Calculated properties

r2SCAN+rVV10 run on clean Si(001)-2×1, band of the bend of GeH bonded to three Si (2 modes per cell) at the reacting site after the step SiH2Cl2(g) → SiHCl2* + H* (at neighbouring atoms of two dimers in one row (bare Ge and bare Ge)), 2.4 nm² cell (remark: not checked against measurements; this method's intensities are noisy on Si and Ge, and weak ones by twofold or more; the product may have lower forms) finished: infrared intensity per cell for polarization perpendicular to the surface = 0.5 km/mol
r2SCAN+rVV10 run on α-cristobalite SiO2(101) with a single-silanol density of 4.9 nm⁻², band of the bend of OH bonded to Si (mixed with the motion of the slab's own bonds; the higher in wavenumber of 2 such; 2 modes per cell) at the reacting site before the step O-H* + SiMe3Cl → O-SiMe2Cl* + CH4, in-plane cell area of 1.6 nm² (remark: not checked against measurements) finished: infrared intensity per cell for polarization perpendicular to the surface = 11 km/mol
rev-vdW-DF2 run on NH2/NH-terminated β-Si3N4(0001) (6.0 NH2 nm⁻², 6.0 NH nm⁻²), band of the antisymmetric N-H stretch of hydrogen-bonded NH2 bonded to Si (one mode per cell) at the reacting site before the step N-MoF5* + N2H4 → N-MoF4(NHNH2)* + HF (earlier: MoF6 binds at N-H and loses F as HF; one surface proton had also moved), in-plane cell area of 1.5 nm² (remark: not checked against measurements) finished: infrared intensity per cell for polarization perpendicular to the surface = 10 km/mol
r2SCAN+rVV10 run on α-Al2O3(0001) (hydroxylated, bridging OH: 15.3 nm⁻²), band of the umbrella of CH3 bonded to Si (3 modes per cell) at the reacting site after the step O-H* + SiMe3Cl → O-SiMe3* + HCl, in-plane cell area of 1.4 nm² (remark: not checked against measurements; the product may have lower forms) finished: infrared intensity per cell for polarization perpendicular to the surface = 31 km/mol